Compound  Symmetry  System  Theory  Remark  Result
amorphous indium gallium zinc oxide with an atomic ratio of In:Ga:Zn = 10:1:1  -  O atom (bonded to 3 In and 1 Ga; 3.63 Å from the defect) at interstitial H (charge -1; as a hydroxyl; nearest metals Zn at 2.3 Å, Ga at 2.4 Å, In at 2.6 Å, In at 2.6 Å and In at 2.9 Å)  LAK on r²SCAN geometries  such values missed their lab check; a learned potential made the glass; it may ionize in a larger cell; metals trap two of the electrons, and in HSE06 such forms are almost never as stable as charge +1; includes a lasting rearrangement of the glass; the sign means little, as η is near 1  ¹⁷O quadrupole coupling constant (C_Q) 1.58 MHz
polar orthorhombic (Pca21) HfO2 with In on 3.12% of the cation sites and Nb on 3.12% of the cation sites  -  stress-free, one quasi-random Hf30InNbO64 cell  DFT-PBEsol  not checked against measurements  mean electronic dielectric constant 5.20
bixbyite In2O3  Ia-3, no. 206  silver dopant on an indium site, C2-symmetric In site, neutral, 1e20 defects/cm³  HSE06 (partly with r²SCAN force constants) + T-matrix and Boltzmann transport  the same calculation in r2SCAN missed its lab check; the change in the bonds probably reaches beyond the atoms calculated  lattice thermal conductivity κ_L at 200 K 20.3 W/mK; lattice thermal conductivity κ_L at 400 K 8.94 W/mK; lattice thermal conductivity κ_L at 600 K 6.05 W/mK
gaseous GeCl2(thf)  -  thf: tetrahydrofuran  PBE0-D3(BJ)  -  min. d(Ge-Cl) (central atom–ligand) 2.224 Å; maximum Ge-Cl distance between the central atom and its ligands 2.250 Å; Ge-O bond length (central atom to ligand) 2.157 Å; IAO atomic charge at the Ge centre 0.58 e; q_Bader(Ge), central atom 1.17 e
cubic InSb  F-43m, no. 216  in tension along [100], other stresses relaxed  DFT-r2SCAN  -  d(In–Sb) of the most stretched bond at tensile strain ε = 27.5% 3.007 Å; d(In–Sb) of the most stretched bond at tensile strain ε = 30% 3.023 Å; d(In–Sb) of the most stretched bond at tensile strain ε = 32.5% 3.037 Å
AlN  -  cobalt dopant on an aluminum site, in its lowest form at each charge  DFT-r2SCAN  not checked against measurements  defect relaxation volume for q = 0 1.8 Å³; rate of change of formation energy with (001) in-plane biaxial tensile strain at charge 0 -36 meV/%; minimum ∂E_form/∂ε over orientations, uniaxial tension along [100] with lateral relaxation, charge state 0 -16 meV/%; dE_f/dε for uniaxial stress ∥ [100] (ε > 0 in tension, q = 0, max. over orientations) -5 meV/%
Si  -  interstitial vanadium atom, net spin 4 μB at charge +1 and 5 μB at charge 0  DFT-HSE06  the spin is unsure; this level is far from its measurements  (1+/0) level relative to the valence band maximum 0.98 eV; (1+/0) level's depth below the conduction band minimum 0.16 eV
substitutional B on Si sites at the (103)[010] symmetric tilt grain boundary of C11b-WSi2  -  one solute atom per 1.00 nm²  RPBE  not checked against measurements  energy change on moving the solute from a substitutional site in bulk WSi2 to the most stable segregation site -0.25 eV
reaction Ni(EtCp)2(g) + 3 Al(N(CH3)2)3(g) → NiAl3(s) + 2 cyclo[C(CHCH3)CHCHCHCH](g) + 9 CH3NCH2(g) + 11/2 H2(g)  -  -  optB88-vdW//rev-vdW-DF2  this method missed its lab check, putting depositions too far uphill  ΔE_el for the reaction 13.20 eV; Gibbs reaction energy at 200 °C, all gases at 1 bar each 2.40 eV; Gibbs reaction energy at 300 °C, all gases at 1 bar each 0.54 eV; Gibbs reaction energy at 400 °C, all gases at 1 bar each -1.33 eV
amorphous In-Ga-O with In:Ga = 1:2  -  O atom (bonded to 3 Ga at 1.83 to 2.06 Å), defect-free, quenched sample 2  DFT-r2SCAN  such values missed their lab check; a learned potential made the glass  ¹⁷O quadrupole coupling constant (C_Q) 5.12 MHz; asymmetry parameter η of the electric field gradient tensor 0.36
bare Mo(110)  -  reaction GaMe3 → GaMe2* + Me* (GaMe3 = trimethylgallium) at a full inhibitor layer of butanethiol (bound by BuSH → C4H9S* + ½ H2; 5.9 per nm²), less one molecule per cell,, 1.54 nm² cell  r²SCAN+rVV10  -  Bader charge of the reacting Ga atom at the transition state 0.65 e; Bader charge of the reacting C atom at the transition state -0.42 e
cubic BAs  F-43m  P on As's site, with the pure elements as reservoirs  rev-vdW-DF2 with HSE06 band edges  not checked against measurements  defect formation energy at mid-gap -0.73 eV; most stable charge state with the Fermi level at midgap 0.00 e